* aqueous equilibrium [Hg(C2O4)(H2O)3] + C2O4²⁻ ⇌ [Hg(C2O4)2(H2O)3]²⁻, ligand, in any protonation state: oxalate: r2SCAN-D4/SMD//B3LYP-D4 with 12 explicit outer waters (remark: the same calculation in ωB97M-V/SMD missed its lab check; the method's mean absolute error on like measurements is 2.9 log units) log K for binding at 25 °C 2.2
* aqueous-phase ligand substitution [Co(C2H4NO2)(H2O)4]²⁺ + C2H4NO2⁻ → [Co(C2H4NO2)2(H2O)2]⁺ + 2 H2O, ligand, in any protonation state: glycinate: DLPNO-CCSD(T)/CBS//B3LYP-D4 plus ωB97M-V/SMD solvation with no outer waters (remark: the same calculation in ωB97M-V/SMD missed its lab check; the method's mean absolute error on like measurements is 9.5 log units) log K for binding at 25 °C 24.3
* addition of C3H4N2 to [Sn(C3H4N2)(H2O)3]²⁺ to form [Sn(C3H4N2)2(H2O)3]²⁺ in aqueous solution, ligand, in any protonation state: pyrazole: ωB97M-V/SMD//B3LYP-D4 with 12 explicit outer waters (remark: this method missed its lab check; the method's mean absolute error on like measurements is 2.5 log units; a structure keeps a stray imaginary mode) log K for binding at 25 °C 0.2, ΔrG° at 25 °C -0.9 kJ mol⁻¹
* the aqueous equilibrium [Cu(H2O)6]²⁺ + C6H15NO3 ⇌ [Cu(C6H15NO3)(H2O)]²⁺ + 5 H2O, ligand, in any protonation state: triethanolamine: PBE0-D3(BJ)/SMD//B3LYP-D4 with 12 explicit outer waters (remark: the same calculation in ωB97M-V/SMD missed its lab check; the method's mean absolute error on like measurements is 3.3 log units) log K for binding at 25 °C 14.5
* inner-sphere complex formation in water ([Cr(H2O)6]³⁺ + Br⁻ ⇌ [CrBr(H2O)5]²⁺ + H2O): ωB97M-V/SMD//B3LYP-D4 with 12 explicit outer waters (remark: this method missed its lab check; the method's mean absolute error on like measurements is 2.5 log units) log K for binding at 25 °C -2.9, ΔrG° at 25 °C 16.7 kJ mol⁻¹
* ligand-exchange equilibrium [Pt(C2H8N2)(H2O)2]²⁺ + C2H8N2 ⇌ [Pt(C2H8N2)2]²⁺ + 2 H2O in water, ligand, in any protonation state: ethylenediamine: PBE0-D3(BJ)/SMD//B3LYP-D4 with no outer waters (remark: the same calculation in ωB97M-V/SMD missed its lab check; the method's mean absolute error on like measurements is 10.0 log units) log K for binding at 25 °C 31.3
* aqueous-phase ligand exchange [Fe(C2H4NO2)(H2O)4]⁺ + C2H4NO2⁻ → [Fe(C2H4NO2)2(H2O)2] + 2 H2O, ligand, in any protonation state: glycinate: ωB97M-V/SMD//B3LYP-D4 with no outer waters (remark: this method missed its lab check; the method's mean absolute error on like measurements is 9.3 log units) log K for binding at 25 °C 9.6, ΔrG° at 25 °C -54.7 kJ mol⁻¹
* displacement of one H2O from [Au(C2H4O2)(OH)(H2O)2]²⁺(aq) by C2H3O2⁻(aq) to form [Au(C2H3O2)2(H2O)2]⁺(aq), ligand, in any protonation state: acetate: LC-ωPBE-D3(BJ)/SMD//B3LYP-D4 with no outer waters (remark: the same calculation in ωB97M-V/SMD missed its lab check; the method's mean absolute error on like measurements is 10.4 log units) log K for binding at 25 °C 19.0